DFT results

According to HSE06 on r²SCAN geometries, a Zn atom (bonded to 3 O and 1 H; to 4 O without the defect; 1.69 Å from the defect) at interstitial H (charge -1; as H on metal; nearest metals Zn at 1.6 Å, Zn at 1.7 Å, Ga at 2.3 Å, Zn at 2.9 Å and Zn at 3.0 Å) in a-InGaZnO (In:Ga:Zn = 1:3:6) (remark: such values missed their lab check; a learned potential made the glass; usually not the lowest form at this charge; the sign means little, as η is near 1) has a C_Q(⁶⁷Zn) of -18.8 MHz.
According to LAK on r²SCAN geometries, a Zn atom (neighbours O at 1.97, 1.97, 1.98 and 2.16 Å; nearest metal Ga at 2.69 Å; 2.2 Å from the defect) at an O vacancy (charge +2; the missing O was bonded to 1 Ga and 3 Zn; nearest metals Ga at 1.8 Å, Zn at 2.0 Å, Zn at 2.2 Å, Zn at 2.7 Å and In at 3.6 Å) in amorphous In-Ga-Zn oxide (In:Ga:Zn = 2:1:2) (remark: such values missed their lab check; a learned potential made the glass) has a C_Q(⁶⁷Zn) of 26.6 MHz and an asymmetry parameter η of the electric field gradient tensor of 0.39.
According to r²SCAN with semicore states, a Zn atom (bonded to 4 O at 1.92 to 2.04 Å) in In-Zn-O in the amorphous phase (In:Zn at. ratio 1:1) (defect-free, quenched sample 2) (remark: such values missed their lab check; a learned potential made the glass) has a C_Q(⁶⁷Zn) of 21.8 MHz.
At the r²SCAN level, a Zn atom (bonded to 5 O at 1.98 to 2.26 Å) in InGaZnO4 (amorphous, low density, 4.75 g/cm³) (defect-free, quenched sample 8) (remark: such values missed their lab check; a learned potential made the glass) shows a C_Q(⁶⁷Zn) of 21.2 MHz and an asymmetry parameter η of the electric field gradient tensor of 0.75.
According to HSE06 on r²SCAN geometries, a Zn atom (neighbours O at 1.90, 1.90 and 1.96 Å; nearest metal Zn at 2.74 Å; 2.41 Å from the defect) at an O vacancy (charge +2; the missing O was bonded to 1 In, 1 Ga and 1 Zn; nearest metals Zn at 2.4 Å, In at 2.9 Å, Ga at 3.2 Å, Ga at 3.3 Å and Ga at 3.4 Å) in a-InGaZnO (In:Ga:Zn = 1:3:2) (remark: such values missed their lab check; a learned potential made the glass) has a C_Q(⁶⁷Zn) of 49.9 MHz and an asymmetry parameter η of the electric field gradient tensor of 0.48.
At the HSE06 on r²SCAN geometries level, a Zn atom (bonded to 3 O and 1 H; to 4 O without the defect; 1.92 Å from the defect) at an O vacancy holding two H (charge +2; as one H on metal and a hydroxyl; the missing O was bonded to 1 In, 1 Ga and 2 Zn; nearest metals Zn at 1.7 Å, Ga at 2.0 Å, Zn at 2.1 Å, In at 3.0 Å and Ga at 3.4 Å) in a-InGaZnO (In:Ga:Zn = 3:1:2) (remark: such values missed their lab check; a learned potential made the glass; includes a lasting rearrangement of the glass) shows a C_Q(⁶⁷Zn) of 26.9 MHz.
According to r²SCAN, a Zn atom (bonded to 5 O; 3.81 Å from the defect) at interstitial H (charge +1; as a hydroxyl; nearest metals Zn at 2.5 Å, Zn at 2.5 Å, Zn at 2.6 Å, Zn at 2.7 Å and Ga at 3.2 Å) in a-InGaZnO (In:Ga:Zn = 1:1:4) (remark: such values missed their lab check; a learned potential made the glass) has a C_Q(⁶⁷Zn) of 18.0 MHz and an asymmetry parameter η of the electric field gradient tensor of 0.33.
At the r²SCAN level, a Zn atom (bonded to 4 O; to 5 O without the defect; 2.72 Å from the defect) at an O vacancy (charge +2; the missing O was bonded to 4 Zn; nearest metals Zn at 1.9 Å, Zn at 2.4 Å, Zn at 2.7 Å, Zn at 2.8 Å and Ga at 3.1 Å) in Ga-Zn-O in the amorphous phase (Ga:Zn at. ratio 1:5) (remark: such values missed their lab check; a learned potential made the glass; includes a lasting rearrangement of the glass) shows a C_Q(⁶⁷Zn) of 19.8 MHz and an asymmetry parameter η of the electric field gradient tensor of 0.40.
According to LAK on r²SCAN geometries, a Zn atom (bonded to 4 O; 3.58 Å from the defect) at interstitial H (charge +1; as a hydroxyl; nearest metals Ga at 2.4 Å, In at 2.6 Å, In at 2.7 Å, In at 2.8 Å and In at 3.1 Å) in amorphous In-Ga-Zn oxide (In:Ga:Zn = 2:1:3) (remark: such values missed their lab check; a learned potential made the glass) has a C_Q(⁶⁷Zn) of -32.1 MHz.
According to r²SCAN, a Zn atom (bonded to 5 O at 1.96 to 2.48 Å) in a-InGaZnO (In:Ga:Zn = 2:1:1) (defect-free, quenched sample 1) (remark: such values missed their lab check; a learned potential made the glass) has a C_Q(⁶⁷Zn) of -10.7 MHz and an asymmetry parameter η of the electric field gradient tensor of 0.76.
According to r²SCAN, a Zn atom (bonded to 5 O; 3.85 Å from the defect) at an O vacancy holding one H (charge +1; as H on metal; the missing O was bonded to 3 Ga; nearest metals Ga at 2.0 Å, Ga at 2.4 Å, Ga at 2.5 Å, Ga at 3.1 Å and Zn at 3.5 Å) in amorphous Ga-Zn oxide (Ga:Zn = 5:1) (remark: such values missed their lab check; a learned potential made the glass) has a C_Q(⁶⁷Zn) of -9.7 MHz and an asymmetry parameter η of the electric field gradient tensor of 0.83.
At the r²SCAN level, a Zn atom (bonded to 4 O; 2.30 Å from the defect) at interstitial H (charge +1; as a hydroxyl; nearest metals Zn at 2.3 Å, In at 2.5 Å, Zn at 2.6 Å, In at 2.7 Å and Zn at 3.2 Å) in a-InGaZnO (In:Ga:Zn = 1:1:2) (remark: such values missed their lab check; a learned potential made the glass) shows a C_Q(⁶⁷Zn) of -9.2 MHz and an asymmetry parameter η of the electric field gradient tensor of 0.58.